Calculated properties

Compound  Space group  Case  Theory  Remark  Electron effective mass [electron masses]  measured
rutile SnO2  -  +1.6% biaxial strain in the (001) plane  DFT (PBE)  -  0.17  unstrained SnO2 (P42/mnm): electron mass 0.3 m_e (density-of-states)
Ca2TiSnO6  P4/mmm  -  r2SCAN meta-GGA  doubtful  1.98  -